Simulation summary

According to r2SCAN meta-GGA, tetragonal Sr2AuZn4Al3 (P-4m2) has a states at the Fermi level of 0.51 per eV per atom.
At the r2SCAN meta-GGA level, cubic La4Pt6O19 (I23) shows a states at the Fermi level of 0.33 per eV per atom.
At the r2SCAN meta-GGA level, orthorhombic LaZnZr2N4 (Cmcm) shows a states at the Fermi level of 0.17 per eV per atom.
At the r2SCAN meta-GGA level, Sc2Mg5Zr (Amm2) shows a states at the Fermi level of 0.57 per eV per atom.
According to r2SCAN meta-GGA, CaOsO3 (Pnma) has a states at the Fermi level of 0.30 per eV per atom.
At the r2SCAN meta-GGA level, tetragonal CaNbVIr2 (I-4m2) shows a states at the Fermi level of 0.62 per eV per atom.
At the r2SCAN meta-GGA level, tetragonal TaAuAl (P4/nmm) shows a states at the Fermi level of 0.44 per eV per atom.
At the r2SCAN meta-GGA level, Au2GeBi (R3m) shows a states at the Fermi level of 0.46 per eV per atom.
According to r2SCAN meta-GGA, hexagonal Sc3Ru3GeAs2 (P-62m) has a states at the Fermi level of 0.27 per eV per atom.
At the r2SCAN meta-GGA level, BaIr4As12 (Im-3) shows a states at the Fermi level of 0.55 per eV per atom.
At the r2SCAN meta-GGA level, orthorhombic V3WMo8 (Immm) shows a states at the Fermi level of 0.54 per eV per atom.
According to r2SCAN meta-GGA, hexagonal CaCu3Zn2 (P6/mmm) has a states at the Fermi level of 0.35 per eV per atom.
According to r2SCAN meta-GGA, ScPdCu (Cmcm) has a states at the Fermi level of 0.64 per eV per atom.
At the r2SCAN meta-GGA level, tetragonal YNi2Sb2 (P4/nmm) shows a states at the Fermi level of 0.39 per eV per atom.
At the r2SCAN meta-GGA level, SrIr3P2 (C2/m) shows a states at the Fermi level of 0.35 per eV per atom.
At the r2SCAN meta-GGA level, tetragonal Au12Zn3In (P4/mmm) shows a states at the Fermi level of 0.29 per eV per atom.